Calculated properties

## Sb substituting for Si at the (011) twin boundary in MnP-type NiSi, most stable site, one solute atom per 0.66 nm²
r2SCAN meta-GGA results
distance from the Sb solute to the nearest Ni atom: 2.42 angstrom
distance from the Sb solute to the nearest Si atom: 2.81 angstrom
Bader charge of the antimony solute: 0.38 e
Voronoi cell volume of the Sb solute: 14.5 Å3